Calculated properties

Calculations on a S–S defect pair (S_O–S_O) in m-hafnium oxide (charge +1, spin 1/2, on the O site with 3 Hf at a mean 2.08 Å and the O site with 3 Hf at a mean 2.08 Å, about C1 symmetry, nucleus: S with 4 Hf at 2.40 to 3.08 Å and 1 S at 2.54 Å, part of the defect, 2.54 Å from the atom with the most spin) with HSE06 hybrid DFT (remark: this charge is never the stable one; the isotropic part lacks core polarization) yield a principal ³³S hyperfine value (smallest in size) of 60.2 MHz, a principal ³³S hyperfine value (middle in size) of 60.4 MHz and a principal ³³S hyperfine value (largest in size) of 144 MHz.

Calculations on S on C's site in C (Fd-3m) (charge +1, spin 1/2, about C3v symmetry, nucleus: S with 4 C at 1.69 to 1.82 Å, part of the defect and with the most spin) with HSE06 hybrid DFT (remark: the isotropic part lacks core polarization) yield a principal ³³S hyperfine value (smallest in size) of 28.8 MHz, a principal ³³S hyperfine value (middle in size) of 28.8 MHz and a principal ³³S hyperfine value (largest in size) of 131 MHz.